Si dangling bond (backed by two C and one O) with added H near the interface of SiO2 on 3C-SiC(001), 0.8 Å into the 3C-SiC from interface 1
functional: DFT-HSE06
remark: one site in one model; a lower structure may be missing; this method missed its lab check
binding energy (positive if bound) relative to interstitial H 3.5 Å into the 3C-SiC (Fermi level at the VBM of 3C-SiC): -0.02 eV
binding energy (positive if bound) relative to interstitial H 3.5 Å into the 3C-SiC (Fermi level at mid-gap of 3C-SiC): 2.20 eV
binding energy (positive if bound) relative to interstitial H 3.5 Å into the 3C-SiC (Fermi level at the CBM of 3C-SiC): 3.04 eV